formula	space group	case	functional	heat of formation [eV per atom]	observed
AgBO<sub>2</sub> (silver metaborate)	P2<sub>1</sub>/c	-	r2SCAN+rVV10	-1.63	-
cotunnite-type PbBr2	Pnma	-	r2SCAN+rVV10	-1.05	formation enthalpy = -278.7 kJ/mol (orthorhombic, 298 K)
LaHf<sub>2</sub>TaN<sub>5</sub>	Cmcm	-	DFT (PBE)	-1.48	-
ZnMnO<sub>3</sub>	R-3	-	r2SCAN meta-GGA	-1.89	-
Ba3Dy4O9	R32	-	DFT (PBE)	-3.17	-
TiTaTc	P4mm	-	r2SCAN meta-GGA	-0.38	-
CsTlCd<sub>2</sub>Cl<sub>6</sub>	P2<sub>1</sub>/m	no spin	r2SCAN meta-GGA	-1.54	-
AgBr<sub>2</sub>	I-4	-	HSEsol	-0.20	-
LiTl3Br6	Fm-3m	-	r2SCAN+rVV10	-0.92	-
K<sub>2</sub>Y<sub>3</sub>Mn<sub>2</sub>Te<sub>8</sub>	P-3m1	-	DFT (PBE)	-0.96	-
LaBiCu2S4	P21	-	r2SCAN meta-GGA	-1.00	-
Sc<sub>2</sub>Sb<sub>3</sub>Te<sub>3</sub>Br<sub>9</sub>	P31m	-	r2SCAN+rVV10	-1.10	-